Computed values

Within binary-encounter-Bethe (BEB) theory on G0W0 levels//ωB97X-D3(BJ), gaseous SiCl3(OtBu) (name: (tert-butoxy)trichlorosilane) (remark: not checked against measurements) is found to have a Maxwellian-averaged ionization rate coefficient at an electron temperature of 2 eV of 3.3e-16 m³/s, a Maxwellian-averaged ionization rate coefficient at an electron temperature of 3 eV of 3.5e-15 m³/s, a Maxwellian-averaged ionization rate coefficient at an electron temperature of 5 eV of 2.8e-14 m³/s and a Maxwellian-averaged ionization rate coefficient at an electron temperature of 10 eV of 1.6e-13 m³/s.
Within binary-encounter-Bethe (BEB) theory on G0W0 levels//ωB97X-D3(BJ), gaseous PtI2 (name: platinum diiodide) (remark: not checked against measurements) is found to have a Maxwellian-averaged ionization rate coefficient at an electron temperature of 2 eV of 8.8e-16 m³/s, a Maxwellian-averaged ionization rate coefficient at an electron temperature of 3 eV of 6.4e-15 m³/s, a Maxwellian-averaged ionization rate coefficient at an electron temperature of 5 eV of 3.6e-14 m³/s and a Maxwellian-averaged ionization rate coefficient at an electron temperature of 10 eV of 1.6e-13 m³/s.
Within binary-encounter-Bethe (BEB) theory on G0W0 levels//ωB97X-D3(BJ), gaseous Sb(SH)2 (name: bis(sulfanyl)antimony) (remark: not checked against measurements) is found to have a Maxwellian-averaged ionization rate coefficient at an electron temperature of 2 eV of 9.6e-16 m³/s, a Maxwellian-averaged ionization rate coefficient at an electron temperature of 3 eV of 5.9e-15 m³/s, a Maxwellian-averaged ionization rate coefficient at an electron temperature of 5 eV of 3e-14 m³/s and a Maxwellian-averaged ionization rate coefficient at an electron temperature of 10 eV of 1.3e-13 m³/s.
gaseous As(CF3)2 (name: bis(trifluoromethyl)arsenic) was studied in binary-encounter-Bethe (BEB) theory on G0W0 levels//ωB97X-D3(BJ) (remark: not checked against measurements), where its Maxwellian-averaged ionization rate coefficient at an electron temperature of 2 eV equals 1.1e-16 m³/s, its Maxwellian-averaged ionization rate coefficient at an electron temperature of 3 eV equals 1.1e-15 m³/s, its Maxwellian-averaged ionization rate coefficient at an electron temperature of 5 eV equals 9.3e-15 m³/s and its Maxwellian-averaged ionization rate coefficient at an electron temperature of 10 eV equals 6.2e-14 m³/s.
gaseous CrS2 (name: chromium disulfide) was studied in binary-encounter-Bethe (BEB) theory on G0W0 levels//ωB97X-D3(BJ) (remark: not checked against measurements; spin-contaminated), where its Maxwellian-averaged ionization rate coefficient at an electron temperature of 2 eV equals 6.1e-16 m³/s, its Maxwellian-averaged ionization rate coefficient at an electron temperature of 3 eV equals 4.3e-15 m³/s, its Maxwellian-averaged ionization rate coefficient at an electron temperature of 5 eV equals 2.3e-14 m³/s and its Maxwellian-averaged ionization rate coefficient at an electron temperature of 10 eV equals 1e-13 m³/s.
Within binary-encounter-Bethe (BEB) theory on G0W0 levels//ωB97X-D3(BJ), gaseous Ir(O)H2 (name: dihydridooxoiridium) (remark: not checked against measurements) is found to have a Maxwellian-averaged ionization rate coefficient at an electron temperature of 2 eV of 2.5e-16 m³/s, a Maxwellian-averaged ionization rate coefficient at an electron temperature of 3 eV of 2e-15 m³/s, a Maxwellian-averaged ionization rate coefficient at an electron temperature of 5 eV of 1.2e-14 m³/s and a Maxwellian-averaged ionization rate coefficient at an electron temperature of 10 eV of 6.2e-14 m³/s.
gaseous SiCl3(SH) (name: trichloro(sulfanyl)silane) was studied in binary-encounter-Bethe (BEB) theory on G0W0 levels//ωB97X-D3(BJ) (remark: not checked against measurements), where its Maxwellian-averaged ionization rate coefficient at an electron temperature of 2 eV equals 2.9e-16 m³/s, its Maxwellian-averaged ionization rate coefficient at an electron temperature of 3 eV equals 2.9e-15 m³/s, its Maxwellian-averaged ionization rate coefficient at an electron temperature of 5 eV equals 2.1e-14 m³/s and its Maxwellian-averaged ionization rate coefficient at an electron temperature of 10 eV equals 1.2e-13 m³/s.
Within binary-encounter-Bethe (BEB) theory on G0W0 levels//ωB97X-D3(BJ), gaseous BCl(OiPr) (name: chloro(isopropoxo)boron) (remark: not checked against measurements) is found to have a Maxwellian-averaged ionization rate coefficient at an electron temperature of 2 eV of 3.2e-16 m³/s, a Maxwellian-averaged ionization rate coefficient at an electron temperature of 3 eV of 2.6e-15 m³/s, a Maxwellian-averaged ionization rate coefficient at an electron temperature of 5 eV of 1.8e-14 m³/s and a Maxwellian-averaged ionization rate coefficient at an electron temperature of 10 eV of 9.9e-14 m³/s.
gaseous Co(CO)(NO)(thf) (name: carbonyl(nitrosyl)(tetrahydrofuran)cobalt) was studied in binary-encounter-Bethe (BEB) theory on G0W0 levels//ωB97X-D3(BJ) (remark: not checked against measurements; spin-contaminated), where its Maxwellian-averaged ionization rate coefficient at an electron temperature of 2 eV equals 9.4e-16 m³/s, its Maxwellian-averaged ionization rate coefficient at an electron temperature of 3 eV equals 5.4e-15 m³/s, its Maxwellian-averaged ionization rate coefficient at an electron temperature of 5 eV equals 2.9e-14 m³/s and its Maxwellian-averaged ionization rate coefficient at an electron temperature of 10 eV equals 1.5e-13 m³/s.
gaseous Ni(CO)3(py) (name: tricarbonyl(pyridine)nickel) was studied in binary-encounter-Bethe (BEB) theory on G0W0 levels//ωB97X-D3(BJ) (remark: not checked against measurements), where its Maxwellian-averaged ionization rate coefficient at an electron temperature of 2 eV equals 9.9e-16 m³/s, its Maxwellian-averaged ionization rate coefficient at an electron temperature of 3 eV equals 6e-15 m³/s, its Maxwellian-averaged ionization rate coefficient at an electron temperature of 5 eV equals 3.3e-14 m³/s and its Maxwellian-averaged ionization rate coefficient at an electron temperature of 10 eV equals 1.7e-13 m³/s.
Within binary-encounter-Bethe (BEB) theory on Hartree-Fock orbitals with an ωB97M-V threshold, gaseous FeCl2(CO)3 (name: tricarbonyldichloroiron) (remark: not checked against measurements; a ground state's spin is unsure) is found to have a Maxwellian-averaged ionization rate coefficient at an electron temperature of 2 eV of 2.5e-16 m³/s and a Maxwellian-averaged ionization rate coefficient at an electron temperature of 3 eV of 2.4e-15 m³/s.
Within binary-encounter-Bethe (BEB) theory on G0W0 levels//ωB97X-D3(BJ), gaseous Ir(PF3)4 (name: tetrakis(trifluorophosphine)iridium) (remark: not checked against measurements) is found to have a Maxwellian-averaged ionization rate coefficient at an electron temperature of 2 eV of 5.5e-16 m³/s, a Maxwellian-averaged ionization rate coefficient at an electron temperature of 3 eV of 4e-15 m³/s, a Maxwellian-averaged ionization rate coefficient at an electron temperature of 5 eV of 2.6e-14 m³/s and a Maxwellian-averaged ionization rate coefficient at an electron temperature of 10 eV of 1.5e-13 m³/s.
gaseous GaH3(thf) (name: trihydrido(tetrahydrofuran)gallium) was studied in binary-encounter-Bethe (BEB) theory on G0W0 levels//ωB97X-D3(BJ) (remark: not checked against measurements), where its Maxwellian-averaged ionization rate coefficient at an electron temperature of 2 eV equals 3.6e-16 m³/s, its Maxwellian-averaged ionization rate coefficient at an electron temperature of 3 eV equals 3e-15 m³/s, its Maxwellian-averaged ionization rate coefficient at an electron temperature of 5 eV equals 2.1e-14 m³/s and its Maxwellian-averaged ionization rate coefficient at an electron temperature of 10 eV equals 1.1e-13 m³/s.
Within binary-encounter-Bethe (BEB) theory on Hartree-Fock orbitals with an ωB97M-V threshold, gaseous FeBr2(CO) (name: dibromo(carbonyl)iron) (remark: not checked against measurements; its ionization threshold is unsure) is found to have a Maxwellian-averaged ionization rate coefficient at an electron temperature of 2 eV of 3.7e-16 m³/s, a Maxwellian-averaged ionization rate coefficient at an electron temperature of 3 eV of 3.1e-15 m³/s and a Maxwellian-averaged ionization rate coefficient at an electron temperature of 5 eV of 2e-14 m³/s.
gaseous Si(CF3)F2 (name: difluoro(trifluoromethyl)silicon) was studied in binary-encounter-Bethe (BEB) theory on G0W0 levels//ωB97X-D3(BJ) (remark: not checked against measurements), where its Maxwellian-averaged ionization rate coefficient at an electron temperature of 2 eV equals 5.4e-17 m³/s, its Maxwellian-averaged ionization rate coefficient at an electron temperature of 3 eV equals 5.9e-16 m³/s, its Maxwellian-averaged ionization rate coefficient at an electron temperature of 5 eV equals 5.5e-15 m³/s and its Maxwellian-averaged ionization rate coefficient at an electron temperature of 10 eV equals 4.1e-14 m³/s.
Within binary-encounter-Bethe (BEB) theory on G0W0 levels//ωB97X-D3(BJ), gaseous BH3 (name: borane) (remark: not checked against measurements) is found to have a Maxwellian-averaged ionization rate coefficient at an electron temperature of 2 eV of 3.4e-17 m³/s, a Maxwellian-averaged ionization rate coefficient at an electron temperature of 3 eV of 4.2e-16 m³/s, a Maxwellian-averaged ionization rate coefficient at an electron temperature of 5 eV of 3.6e-15 m³/s and a Maxwellian-averaged ionization rate coefficient at an electron temperature of 10 eV of 2.2e-14 m³/s.